gas-phase ion-pair formation e⁻ + GeHMe2 → GeMe2⁺ + H⁻ + e⁻; B2GP-PLYP-D3(BJ)//ωB97X-D3(BJ) (remark: not checked against measurements); 0 K thermochemical threshold energy: 9.55 eV
HfSiO4 in I41/amd, F on O's site, charge 0, spin 1/2, about Cs symmetry, nucleus: O with 1 Si at 1.65 Å and 2 Hf at 2.15 to 2.18 Å, 2.65 Å from the atom with the most spin; HSE06 (remark: this charge is never the stable one; the sign means little, as η is near 1); CQ(¹⁷O): -2.72 MHz; quadrupolar asymmetry parameter ηQ: 0.97
amorphous SiO2 of ordinary density, built by bond switching, one H2O molecule; transition-state theory on r²SCAN+rVV10 (remark: not checked against measurements; the glass is a bond-switching model; uncertain by an order of magnitude or more; a real film may be far more permeable; in some cells a lower path may be missing); log10 of the permeability coefficient in mol/(m·s·Pa) at infinite dilution and 200 °C, median over 5 simulation cells: -17.3; log10 of the permeability coefficient in mol/(m·s·Pa) at infinite dilution and 400 °C, median over 5 simulation cells: -16.7; log10 of the permeability coefficient in mol/(m·s·Pa) at infinite dilution and 900 °C, median over 5 simulation cells: -15.9
α-Ge, pair made of carbon on a lattice site and hydrogen at an interstitial site, energetically preferred configuration in each charge state; r²SCAN; minimum principal component of the elastic dipole tensor, charge state -1, Fermi level at the valence band maximum (positive for expansion): -11.6 eV; intermediate principal value of the elastic dipole tensor (positive = expansive) for charge state -1, Fermi level at the VBM: -11.6 eV; P_max(q = -1, EF = E_VBM), largest eigenvalue of the elastic dipole tensor (positive = expansion): 3.4 eV